1. CH2CHCH2/PtSi(011), Si-terminated (axes b < a < c), 1.58 nm² cell: RPBE//rev-vdW-DF2 (remark: not checked against measurements; the surface itself rearranges) adlayer formation energy per adsorbate at 7.6/nm², with gaseous CH4 and H2 as reference states 4.07 eV